Calculated properties

| Crystal | System | Theory | Nearest-neighbour V–Se distance, charge state 0 [Å] | Displacement of V from the lattice site in charge state 0 [Å] | Nearest-neighbour V–Se distance, charge state -1 [Å] | Displacement of V from the lattice site in charge state -1 [Å] |
|---|---|---|---|---|---|---|
| orthorhombic diantimony triselenide | antimony-site vanadium, Wyckoff 4c, CN = 5 (Se), d$_{avg}$ = 2.84 Å | DD-RSH-CAM | 2.42 | 0.44 | 2.60 | 0.23 |